First-principles data

Calculations on phosphorus on the aluminum site (P(Al)) in wurtzite aluminium nitride (C3v-symmetric defect, net charge +2) with HSE06 at r2SCAN's lattice yield a mean P–N distance (defect P to 4 N neighbours) of 1.689 Å.